formula	case	theory	remark	result
amorphous In-Ga-Zn oxide (In:Ga:Zn = 4:1:1)	O atom (bonded to 4 In at 2.11 to 2.31 Å), defect-free, quenched sample 6	HSE06 on r2SCAN geometries	such values missed their lab check; a learned potential made the glass	¹⁷O quadrupole coupling constant (C_Q) 2.41 MHz
amorphous Ga-Zn oxide (Ga:Zn = 2:1)	O atom (bonded to 3 Ga at 1.86 to 1.96 Å), defect-free, quenched sample 4	r2SCAN	such values missed their lab check; a learned potential made the glass	¹⁷O quadrupole coupling constant (C_Q) 5.16 MHz; ηQ 0.19
amorphous phase of In-Ga-Zn-O with 1:3:2 cation stoichiometry	O atom (bonded to 1 In, 2 Ga and 1 Zn; 2.82 Å from the defect) at interstitial H (charge -1; as a hydroxyl; nearest metals Ga at 2.3 Å, Zn at 2.5 Å, Zn at 3.0 Å, In at 3.2 Å and Zn at 3.4 Å)	LAK on r2SCAN geometries	such values missed their lab check; a learned potential made the glass; metals trap two of the electrons, and in HSE06 such forms are almost never as stable as charge +1; the sign means little, as η is near 1	¹⁷O quadrupole coupling constant (C_Q) -3.04 MHz
a-Ga-Zn-O (cation ratio Ga:Zn = 5:1)	O atom (bonded to 3 Ga; 2.90 Å from the defect) at an O vacancy with one H 3.9 Å away (charge -1; as H on metal; the missing O was bonded to 2 Ga and 2 Zn; the metals nearest to the vacant site are Ga at 1.4 Å, Ga at 1.7 Å, Ga at 2.1 Å, Ga at 3.0 Å and Ga at 3.6 Å)	HSE06 on r2SCAN geometries	such values missed their lab check; a learned potential made the glass; metals trap two of the electrons	¹⁷O quadrupole coupling constant (C_Q) 6.71 MHz
a-Ga-Zn-O (cation ratio Ga:Zn = 1:5)	O atom (bonded to 4 Zn at 1.94 to 1.98 Å), non-defective cell, melt-quench realization 4	HSE06 on r2SCAN geometries	such values missed their lab check; a learned potential made the glass	¹⁷O quadrupole coupling constant (C_Q) -1.90 MHz
a-In-Ga-O (cation ratio In:Ga = 1:1)	O atom (bonded to 4 Ga at 1.85 to 2.25 Å), non-defective cell, melt-quench realization 5	HSE06 on r2SCAN geometries	such values missed their lab check; a learned potential made the glass	¹⁷O quadrupole coupling constant (C_Q) 3.82 MHz
amorphous-phase Ga2O3	O atom (bonded to 3 Ga at 1.84 to 1.90 Å) (the lower in coupling of 2 such), non-defective cell, melt-quench realization 6	HSE06 on r2SCAN geometries	such values missed their lab check; a learned potential made the glass	¹⁷O quadrupole coupling constant (C_Q) 4.86 MHz
amorphous In-Ga oxide (In:Ga = 1:2)	O atom (bonded to 1 In and 2 Ga; 2.72 Å from the defect) at an O vacancy holding one H (charge -1; as H on metal; the missing O was bonded to 1 In and 3 Ga; nearest metals Ga at 1.4 Å, Ga at 2.0 Å, Ga at 2.3 Å, In at 3.1 Å and Ga at 3.3 Å)	r2SCAN	such values missed their lab check; a learned potential made the glass; metals trap two of the electrons, and in HSE06 such forms are almost never as stable as charge +1	¹⁷O quadrupole coupling constant (C_Q) 4.65 MHz; ηQ 0.54
amorphous In-Ga oxide (In:Ga = 2:1)	O atom (bonded to 4 In; 3.19 Å from the defect) at an O vacancy (charge +2; the missing O was bonded to 2 In and 1 Ga; nearest metals Ga at 2.0 Å, In at 2.3 Å, In at 2.5 Å, Ga at 2.7 Å and In at 3.0 Å)	HSE06 on r2SCAN geometries	such values missed their lab check; a learned potential made the glass	¹⁷O quadrupole coupling constant (C_Q) -2.41 MHz
amorphous phase of In-Ga-Zn-O with 2:1:3 cation stoichiometry	O atom (bonded to 2 Ga and 2 Zn; 3.03 Å from the defect) at an O vacancy holding one H (charge -1; as H on metal; the missing O was bonded to 2 In and 2 Zn; nearest metals Zn at 1.7 Å, In at 1.8 Å, Zn at 2.0 Å, In at 2.4 Å and In at 3.5 Å)	r2SCAN	such values missed their lab check; a learned potential made the glass; it may ionize in a larger cell; metals trap two of the electrons, and in HSE06 such forms are almost never as stable as charge +1	¹⁷O quadrupole coupling constant (C_Q) 4.38 MHz; ηQ 0.19
amorphous phase of In-Ga-Zn-O with 5:1:3 cation stoichiometry	O atom (bonded to 4 In at 2.12 to 2.41 Å), non-defective cell, melt-quench realization 6	HSE06 on r2SCAN geometries	such values missed their lab check; a learned potential made the glass; the sign means little, as η is near 1	¹⁷O quadrupole coupling constant (C_Q) -2.82 MHz
a-In-Zn-O (cation ratio In:Zn = 5:1)	O atom (bonded to 3 In and 1 Zn; 3.64 Å from the defect) at interstitial H (charge +1; as a hydroxyl; nearest metals Zn at 2.3 Å, In at 2.4 Å, In at 2.4 Å, In at 2.6 Å and In at 3.7 Å)	HSE06 on r2SCAN geometries	such values missed their lab check; a learned potential made the glass	¹⁷O quadrupole coupling constant (C_Q) 2.97 MHz
a-In-Ga-O (cation ratio In:Ga = 3:1)	O atom (neighbours In at 2.02 Å (which has 4 O), In at 2.10 Å (5 O), In at 2.12 Å (6 O); 3.16 Å from the defect) at an O vacancy (charge +2; the missing O was bonded to 2 In and 1 Ga; nearest metals Ga at 2.1 Å, In at 2.5 Å, In at 2.7 Å, In at 3.1 Å and In at 3.2 Å)	HSE06 on r2SCAN geometries	such values missed their lab check; a learned potential made the glass	¹⁷O quadrupole coupling constant (C_Q) 3.63 MHz; ηQ 0.70
amorphous phase of In-Ga-Zn-O with 3:2:1 cation stoichiometry	O atom (bonded to 2 In and 2 Ga; 2.71 Å from the defect) at an O vacancy (charge 0; the missing O was bonded to 2 In, 1 Ga and 1 Zn; nearest metals Zn at 1.5 Å, Ga at 1.7 Å, In at 2.2 Å, In at 2.7 Å and In at 3.2 Å)	LAK on r2SCAN geometries	such values missed their lab check; a learned potential made the glass	¹⁷O quadrupole coupling constant (C_Q) -1.84 MHz
amorphous phase of In-Ga-Zn-O with 1:4:1 cation stoichiometry	O atom (bonded to 1 In and 2 Ga; 3.93 Å from the defect) at an O vacancy holding one H (charge -1; as H on metal; the missing O was bonded to 1 In and 2 Ga; nearest metals In at 1.8 Å, Ga at 1.8 Å, Ga at 2.4 Å, Ga at 3.2 Å and Ga at 3.3 Å)	HSE06 on r2SCAN geometries	such values missed their lab check; a learned potential made the glass; metals trap two of the electrons, and in HSE06 such forms are almost never as stable as charge +1	¹⁷O quadrupole coupling constant (C_Q) 6.30 MHz
amorphous phase of In-Ga-Zn-O with 2:1:2 cation stoichiometry	O atom (bonded to 2 In, 1 Ga and 1 Zn; 2.26 Å from the defect) at an O vacancy (charge +2; the missing O was bonded to 2 In, 1 Ga and 1 Zn; nearest metals Ga at 1.6 Å, Zn at 1.9 Å, In at 2.5 Å, In at 2.7 Å and In at 3.3 Å)	LAK on r2SCAN geometries	such values missed their lab check; a learned potential made the glass; includes a lasting rearrangement of the glass; the sign means little, as η is near 1	¹⁷O quadrupole coupling constant (C_Q) -3.39 MHz
amorphous phase of In-Ga-Zn-O with 3:1:1 cation stoichiometry	O atom (bonded to 3 In and 1 Ga; 3.70 Å from the defect) at an O vacancy (charge +2; the missing O was bonded to 2 In and 2 Zn; nearest metals Zn at 2.1 Å, In at 2.2 Å, In at 2.4 Å, Zn at 3.1 Å and In at 3.8 Å)	r2SCAN	such values missed their lab check; a learned potential made the glass	¹⁷O quadrupole coupling constant (C_Q) 3.66 MHz; ηQ 0.78
a-In-Zn-O (cation ratio In:Zn = 1:2)	O atom (bonded to 1 In and 3 Zn; 3.81 Å from the defect) at an O vacancy (charge +2; the missing O was bonded to 2 In and 2 Zn; nearest metals In at 2.4 Å, In at 2.4 Å, Zn at 2.5 Å, Zn at 2.5 Å and Zn at 2.8 Å)	HSE06 on r2SCAN geometries	such values missed their lab check; a learned potential made the glass; includes a lasting rearrangement of the glass	¹⁷O quadrupole coupling constant (C_Q) -2.21 MHz
a-In-Zn-O (cation ratio In:Zn = 1:5)	O atom (bonded to 2 In and 3 Zn; 2.66 Å from the defect) at an O vacancy holding two H (charge +2; as one H on metal and a hydroxyl; the missing O was bonded to 2 In and 2 Zn; nearest metals Zn at 1.8 Å, In at 2.4 Å, In at 2.4 Å, Zn at 2.8 Å and Zn at 3.6 Å)	LAK on r2SCAN geometries	such values missed their lab check; a learned potential made the glass	¹⁷O quadrupole coupling constant (C_Q) 1.10 MHz
amorphous InGaZnO4 of low density (5.53 g/cm³)	O atom (neighbours Ga at 1.78 Å (which has 4 O), Ga at 1.79 Å (4 O); 2.94 Å from the defect) at interstitial H (charge -1; as H on metal; nearest metals Ga at 1.5 Å, Ga at 2.7 Å, Ga at 2.8 Å, Ga at 3.2 Å and Zn at 3.3 Å)	HSE06 on r2SCAN geometries	such values missed their lab check; a learned potential made the glass; usually not the lowest form at this charge; includes a lasting rearrangement of the glass	¹⁷O quadrupole coupling constant (C_Q) -6.62 MHz; ηQ 0.44
a-In-Zn-O (cation ratio In:Zn = 2:1)	O atom (bonded to 3 In and 1 Zn at 2.13 to 2.32 Å), non-defective cell, melt-quench realization 5	HSE06 on r2SCAN geometries	such values missed their lab check; a learned potential made the glass	¹⁷O quadrupole coupling constant (C_Q) 4.74 MHz
a-Ga-Zn-O (cation ratio Ga:Zn = 1:1)	O atom (bonded to 2 Ga and 1 Zn; 2.89 Å from the defect) at an O vacancy (charge 0; the missing O was bonded to 1 Ga and 3 Zn; nearest metals Zn at 1.6 Å, Ga at 1.6 Å, Zn at 1.8 Å, Ga at 3.0 Å and Zn at 3.0 Å)	r2SCAN	such values missed their lab check; a learned potential made the glass	¹⁷O quadrupole coupling constant (C_Q) 5.07 MHz; ηQ 0.51
amorphous phase of In-Ga-Zn-O with 2:3:1 cation stoichiometry	O atom (bonded to 2 In and 1 Ga at 1.82 to 2.13 Å), non-defective cell, melt-quench realization 6	r2SCAN	such values missed their lab check; a learned potential made the glass	¹⁷O quadrupole coupling constant (C_Q) 4.28 MHz; ηQ 0.71
amorphous In-Zn oxide (In:Zn = 1:1)	O atom (bonded to 1 In and 2 Zn; 3.68 Å from the defect) at interstitial H (charge +1; as a hydroxyl; nearest metals Zn at 2.5 Å, Zn at 2.6 Å, Zn at 2.6 Å, In at 2.6 Å and In at 2.8 Å)	LAK on r2SCAN geometries	such values missed their lab check; a learned potential made the glass; the sign means little, as η is near 1	¹⁷O quadrupole coupling constant (C_Q) 3.75 MHz